ordered MgSe0.125Te0.875 [Fmm2, no. 42], +1.5% biaxial strain in the (100) plane; HSE06 hybrid DFT; volume 33.2 Å³ per atom